{"formula": "aminated monoclinic HfO2(001), with 3.8 bridging NH2 and 3.8 bridging OH per nm²", "case": "MoOCl4 adsorbed, 1.06 nm² cell", "xc": "r2SCAN+rVV10", "remark": "not checked against measurements; the slab has a lower form", "adsorption energy for molecular (undissociated) adsorption, negative if favourable [eV]": -1.33}
{"formula": "bare TiN(100)", "case": "H2 adsorbed on a full inhibitor layer of 1,2,4-triazole (bound by triazole → C2H2N3* + ½ H2; 5.6 per nm²), 1.78 nm² cell", "xc": "rev-vdW-DF2//r2SCAN+rVV10", "remark": "r2SCAN+rVV10 missed its lab check on layers' densities and losses", "adsorption energy for molecular (undissociated) adsorption, negative if favourable [eV]": -0.06}
{"formula": "amorphous SiO2 with 4.1 OH per nm²", "case": "reaction O-H* + Ir(MeCp)(chd) → O-Ir(MeCp)(chd·H)* (Ir(MeCp)(chd) = (1,3-cyclohexadiene)(methylcyclopentadienyl)iridium) at a full inhibitor layer of (dimethylamino)trimethylsilane (bound by SiMe3(NMe2) + H* → SiC3H9* + C2H7N; 2.8 per nm²), 1.45 nm² cell, gas at 10 Pa", "xc": "transition-state theory on ωB97M-V//r2SCAN+rVV10", "remark": "not checked against measurements; from a constrained structure, not a true saddle; one patch of a glass that a learned potential made; the slab has a lower form; with estimated vibrations", "base-10 logarithm of the unimolecular rate constant from the adsorbed state in s⁻¹ at 250 °C": -42.0}